First-principles data

HSE06 (relaxed in HSE06) run on substitutional fluorine impurity (F_O) in amorphous InGaZnO4 prepared by melt quenching at 3 K/ps, O site with bonds of 1.85 Å to Ga, 1.96 Å to Zn, and 2.16 and 2.38 Å to In before substitution (remark: a learned potential made the glass; not checked against measurements; one site in one model) finished: reaction energy of filling the O vacancy (negative if favourable) (from ½F2, charge 0 when empty and +1 when filled, Fermi level at the conduction band minimum) = -3.63 eV, reaction energy of filling the O vacancy (negative if favourable) (from ½F2, charge +2 when empty and +1 when filled, Fermi level at the conduction band minimum) = -5.33 eV
r2SCAN meta-GGA run on Cl on O's site in amorphous In-Ga-Zn oxide (In:Ga:Zn = 2:1:2), at an O site originally bonded to Zn at 2.03 Å, Zn at 2.08 Å, In at 2.11 Å, In at 2.25 Å (remark: a learned potential made the glass; not checked against measurements; one site in one model; includes a lasting rearrangement of the glass) finished: reaction energy of filling the O vacancy (negative if favourable) (from ½Cl2, charge 0 when empty and +1 when filled, Fermi level at the conduction band minimum) = -3.28 eV, reaction energy of filling the O vacancy (negative if favourable) (from ½Cl2, charge +2 when empty and +1 when filled, Fermi level at the conduction band minimum) = -2.40 eV